Crystal & Space group & System & Method & Remark & Frequency below which phonons carry 50% of the heat [THz] & Phonon MFP Λ at κ$_{cum}$/κ$_L$ = 50% [nm] \\
\hline
4H-SiC & P63mc & interstitial Fe, 4H polytype, charge -2, no free-carrier scattering, 1e20 defects/cm³, 300 K, relaxation-time approximation & PBEsol (partly with r2SCAN force constants) + T-matrix and Boltzmann transport & the same calculation in r2SCAN missed its lab check on dopants that give free carriers; the defect's scattering is probably a little low; from a small supercell, whose images affect the defect strongly & 2.6 & 1100 \\
diamond (C) & - & interstitial O, neutral defects, 1 × 10²⁰ cm⁻³, 300 K, RTA & HSE06 (partly with r2SCAN force constants) + T-matrix and Boltzmann transport & the same calculation in r2SCAN missed its lab check; from a small supercell, whose images affect the defect strongly & 7.5 & 1100 \\
ZnO & - & Sc atom occupying a Zn lattice site, +1 charge state, 1 × 10²⁰ defects per cm³, at 300 K within the relaxation time approximation, excluding scattering by free carriers & HSE06 (partly with r2SCAN force constants) + T-matrix and Boltzmann transport & the same calculation in r2SCAN missed its lab check on dopants that give free carriers; the defect's scattering is probably a little low & 2.0 & 170 \\
zinc-blende BN & - & In atom occupying a B lattice site, neutral defects, 1 × 10²⁰ cm⁻³, 300 K, RTA & HSE06 (partly with r2SCAN force constants) + T-matrix and Boltzmann transport & the same calculation in r2SCAN missed its lab check; from a small supercell, whose images affect the defect strongly & 12 & 91 \\
GaAs & - & interstitial Ni, neutral defects, 1 × 10²⁰ cm⁻³, 300 K, RTA & PBEsol (partly with r2SCAN force constants) + T-matrix and Boltzmann transport & the same calculation in r2SCAN missed its lab check; rough, as an atom is too loosely held to be harmonic & 1.2 & 270 \\
β-Ga$_2$O$_3$ & - & Ga vacancy, Ga(oct) site, q = -3, N$_{def}$ = 1×10²⁶ m⁻³, 300 K, relaxation-time approx., no scattering by free electrons or holes & PBEsol (partly with r2SCAN force constants) + T-matrix and Boltzmann transport & the same calculation in r2SCAN missed its lab check on dopants that give free carriers; the defect's scattering is probably a little low; a lower structure may have been missed; this charge state may not be the stable one & 1.9 & 69 \\
α-Al$_2$O$_3$ & - & Be atom occupying an Al lattice site, BTE-RTA, T = 300 K, off-centre Be with q = +3, n$_{def}$ = 1 × 10^20 cm^-3, phonon–electron scattering omitted & HSE06 (partly with r2SCAN force constants) + T-matrix and Boltzmann transport & the same calculation in r2SCAN missed its lab check on dopants that give free carriers; the defect's scattering is probably a little low & 3.9 & 53 \\
bixbyite In$_2$O$_3$ & - & Cu atom occupying an In lattice site, S6-symmetric In site, neutral, 2 unpaired electrons, 1e20 defects/cm³, 300 K, relaxation-time approximation & PBEsol (partly with r2SCAN force constants) + T-matrix and Boltzmann transport & the same calculation in r2SCAN missed its lab check; leaves out scattering by the defect's spin or reorientation & 1.5 & 120 \\
InAs & - & Si atom occupying an In lattice site, +1 charge state, 1 × 10²⁰ defects per cm³, at 300 K within the relaxation time approximation, excluding scattering by free carriers & PBEsol (partly with r2SCAN force constants) + T-matrix and Boltzmann transport & the same calculation in r2SCAN missed its lab check on dopants that give free carriers; the defect's scattering is probably a little low; the host's gap nearly or wholly closes in this functional & 0.93 & 340 \\
rhombohedral ZnInGaO$_4$ & #160 & Cr atom occupying a Ga lattice site, ordered structure, charge state +1, 2 unpaired electrons, phonon-carrier scattering neglected, defect concentration 1×10²⁰ cm⁻³, T = 300 K, RTA & HSE06 (partly with r2SCAN force constants) + T-matrix and Boltzmann transport & the same calculation in r2SCAN missed its lab check on dopants that give free carriers; the defect's scattering is probably a little low; leaves out scattering by the defect's spin or reorientation; the real, disordered material conducts heat much less well & 1.8 & 180 \\
GaN & - & Sb atom occupying a Ga lattice site, +2 charge state, 1 × 10²⁰ defects per cm³, at 300 K within the relaxation time approximation, excluding scattering by free carriers & PBEsol (partly with r2SCAN force constants) + T-matrix and Boltzmann transport & the same calculation in r2SCAN missed its lab check on dopants that give free carriers; the defect's scattering is probably a little low & 2.2 & 670 \\
GaP & - & O atom occupying a P lattice site, -1 charge state, 1 × 10²⁰ defects per cm³, at 300 K within the relaxation time approximation, excluding scattering by free carriers & HSE06 (partly with r2SCAN force constants) + T-matrix and Boltzmann transport & the same calculation in r2SCAN missed its lab check on dopants that give free carriers; the defect's scattering is probably a little low; from a small supercell, whose images affect the defect strongly & 1.5 & 490 \\
Si & - & interstitial Ti, RTA at 300 K, q = +1, S = 3/2, n$_{def}$ = 1×10²⁰ cm⁻³, without phonon–carrier scattering & r2SCAN + T-matrix and Boltzmann transport & this method missed its lab check on dopants that give free carriers; leaves out scattering by the defect's spin or reorientation & 1.7 & 1100 \\
InP & - & S atom occupying a P lattice site, +1 charge state, 1 × 10²⁰ defects per cm³, at 300 K within the relaxation time approximation, excluding scattering by free carriers & HSE06 (partly with r2SCAN force constants) + T-matrix and Boltzmann transport & the same calculation in r2SCAN missed its lab check on dopants that give free carriers; the defect's scattering is probably a little low & 1.4 & 570 \\
wurtzite AlN & P63mc & O on N's site, charge +1, no free-carrier scattering, 1e20 defects/cm³, 300 K, relaxation-time approximation & PBEsol (partly with r2SCAN force constants) + T-matrix and Boltzmann transport & the same calculation in r2SCAN missed its lab check on dopants that give free carriers; the defect's scattering is probably a little low & 4.7 & 310 \\
InN & - & Zn atom occupying an In lattice site, -1 charge state, 1 × 10²⁰ defects per cm³, at 300 K within the relaxation time approximation, excluding scattering by free carriers & PBEsol (partly with r2SCAN force constants) + T-matrix and Boltzmann transport & the same calculation in r2SCAN missed its lab check on dopants that give free carriers; the defect's scattering is probably a little low; the host's gap nearly or wholly closes in this functional & 2.0 & 240 \\
β-Si$_3$N$_4$ & - & Zr atom occupying a Si lattice site, neutral defects, 1 × 10²⁰ cm⁻³, 300 K, RTA & HSE06 (partly with r2SCAN force constants) + T-matrix and Boltzmann transport & the same calculation in r2SCAN missed its lab check; may not be converged in the phonon mesh; this method makes the pure crystal's conductivity far too high & 2.7 & 230 \\
MgO & - & Mn atom occupying a Mg lattice site, RTA at 300 K, q = +2, S = 3/2, n$_{def}$ = 1×10²⁰ cm⁻³, without phonon–carrier scattering & PBEsol (partly with r2SCAN force constants) + T-matrix and Boltzmann transport & the same calculation in r2SCAN missed its lab check on dopants that give free carriers; the defect's scattering is probably a little low; leaves out scattering by the defect's spin or reorientation & 5.7 & 33 \\
zinc-blende BP & - & interstitial Cu, +1 charge state, 1 × 10²⁰ defects per cm³, at 300 K within the relaxation time approximation, excluding scattering by free carriers & HSE06 (partly with r2SCAN force constants) + T-matrix and Boltzmann transport & the same calculation in r2SCAN missed its lab check on dopants that give free carriers & 6.2 & 120 \\
cubic BAs & F-43m & C on B's site, charge +1, no free-carrier scattering, 1e20 defects/cm³, 300 K, relaxation-time approximation & r2SCAN + T-matrix and Boltzmann transport & this method missed its lab check on dopants that give free carriers & 5.2 & 500 \\